DFT results

DFT (r2SCAN) predicts that double perovskite WCaSr2O6 in No. 14 has a mean on site force constant (Sr) of 107 N/m, a mean on site force constant (Ca) of 175 N/m, a mean on site force constant (W) of 597 N/m and a mean on site force constant (O) of 192 N/m. r2SCAN+U gives cobalt pyroborate in No. 2 a mean on site force constant (Co) of 173 N/m, a mean on site force constant (B) of 620 N/m and a mean on site force constant (O) of 357 N/m. r2SCAN+rVV10 predicts that Y3LiNa2Se6 in No. 12 has a mean on site force constant (Na) of 36 N/m, a mean on site force constant (Li) of 10 N/m, a mean on site force constant (Y) of 126 N/m and a mean on site force constant (Se) of 93 N/m. DFT (r2SCAN) predicts that rhombohedral praseodymium orthoaluminate has a mean on site force constant (Pr) of 209 N/m, a mean on site force constant (Al) of 325 N/m and a mean on site force constant (O) of 217 N/m. DFT (r2SCAN) gives La2MgZnS5 in Cmc21 a mean on site force constant (La) of 115 N/m, a mean on site force constant (Mg) of 72 N/m, a mean on site force constant (Zn) of 112 N/m and a mean on site force constant (S) of 106 N/m. DFT (r2SCAN) gives Ga2Nb3 in No. 127 a mean on site force constant (Nb) of 202 N/m and a mean on site force constant (Ga) of 203 N/m. r2SCAN+rVV10 gives C2H10As2N2O4 in No. 15 a mean on site force constant (C) of 848 N/m, a mean on site force constant (H) of 225 N/m, a mean on site force constant (As) of 409 N/m, a mean on site force constant (O) of 211 N/m and a mean on site force constant (N) of 899 N/m. DFT (r2SCAN) predicts that NaCs2C6N9 in No. 176 has a mean on site force constant (Cs) of 26 N/m, a mean on site force constant (Na) of 50 N/m, a mean on site force constant (C) of 926 N/m and a mean on site force constant (N) of 601 N/m. DFT (r2SCAN) predicts that K2PtS2 in Immm has a mean on site force constant (K) of 34 N/m, a mean on site force constant (Pt) of 221 N/m and a mean on site force constant (S) of 131 N/m. DFT (r2SCAN) predicts that marcasite-type cobalt ditelluride has a mean on site force constant (Co) of 120 N/m and a mean on site force constant (Te) of 117 N/m. DFT (r2SCAN) predicts that Nb2Mg3O8 in No. 64 has a mean on site force constant (Mg) of 159 N/m, a mean on site force constant (Nb) of 727 N/m and a mean on site force constant (O) of 240 N/m. r2SCAN+U gives ScNi2SbO6 in No. 146 a mean on site force constant (Ni) of 199 N/m, a mean on site force constant (Sc) of 240 N/m, a mean on site force constant (Sb) of 568 N/m and a mean on site force constant (O) of 220 N/m. r2SCAN+U predicts that Ba2VO(PO4)2 in C2/c has a mean on site force constant (Ba) of 87 N/m, a mean on site force constant (V) of 579 N/m, a mean on site force constant (P) of 1000 N/m and a mean on site force constant (O) of 322 N/m. r2SCAN+rVV10 predicts that half-Heusler BiPdNd has a mean on site force constant (Nd) of 125 N/m, a mean on site force constant (Pd) of 79 N/m and a mean on site force constant (Bi) of 113 N/m. r2SCAN+U+rVV10 gives molybdenum(III) iodide in No. 193 a mean on site force constant (Mo) of 162 N/m and a mean on site force constant (I) of 73 N/m. r2SCAN+rVV10 predicts that Pt2SeS3 in No. 12 has a mean on site force constant (Pt) of 343 N/m, a mean on site force constant (Se) of 171 N/m and a mean on site force constant (S) of 172 N/m. r2SCAN+rVV10 gives Cs2AgBiCl6 double perovskite in Fm-3m a mean on site force constant (Cs) of 16 N/m, a mean on site force constant (Ag) of 52 N/m, a mean on site force constant (Bi) of 146 N/m and a mean on site force constant (Cl) of 45 N/m. r2SCAN+rVV10 predicts that Ag3SbTe4 in No. 31 has a mean on site force constant (Ag) of 52 N/m, a mean on site force constant (Sb) of 148 N/m and a mean on site force constant (Te) of 96 N/m. r2SCAN+rVV10 gives Lu2Cs3Cl9 in No. 167 a mean on site force constant (Cs) of 23 N/m, a mean on site force constant (Lu) of 191 N/m and a mean on site force constant (Cl) of 65 N/m. DFT (r2SCAN) gives Ba2ZnScB3O9 in No. 2 a mean on site force constant (Ba) of 105 N/m, a mean on site force constant (Zn) of 173 N/m, a mean on site force constant (Sc) of 263 N/m, a mean on site force constant (B) of 611 N/m and a mean on site force constant (O) of 307 N/m. r2SCAN+rVV10 predicts that Zr5Te6 in P-3m1 has a mean on site force constant (Zr) of 130 N/m and a mean on site force constant (Te) of 131 N/m. r2SCAN+U gives K2MnV2O7 in P-421m a mean on site force constant (K) of 36 N/m, a mean on site force constant (Mn) of 171 N/m, a mean on site force constant (V) of 806 N/m and a mean on site force constant (O) of 243 N/m. DFT (r2SCAN) gives CsGa3 in I-4m2 a mean on site force constant (Cs) of 41 N/m and a mean on site force constant (Ga) of 87 N/m. DFT (r2SCAN) predicts that AuZnF6 in No. 14 has a mean on site force constant (Zn) of 177 N/m, a mean on site force constant (Au) of 641 N/m and a mean on site force constant (F) of 123 N/m.